{"formula": "SrCaP2", "sg": "P-62m, no. 189", "case": "point defect V_{Sr}, at the allowed chemical potentials that minimize its formation energy", "xc": "r2SCAN+rVV10 with HSE06 band edges", "defect formation energy ΔH_D,q (q = -2, E_F = E_V) [eV]": 3.36}
{"formula": "magnesium tetraboride", "sg": "Pnma, no. 62", "case": "(1 0 1) surface plane, terminated by 2 B, with B beneath, from the bulk band edges", "xc": "HSE06", "VBM depth below vacuum [eV]": 3.55}